B2NP in I-42d (+1% uniaxial strain along [100]) was studied in PET-OMAD-S (machine-learned potential), where its average volume per atom equals 8.6 Å3/atom.